DFT results

| formula | space group | theory | volume [Å³ per atom] |
|---|---|---|---|
| K2SiF2Cl4 | No. 12 | r²SCAN | 23 |
| CaY2Cu | No. 123 | vdW-DF2 | 29 |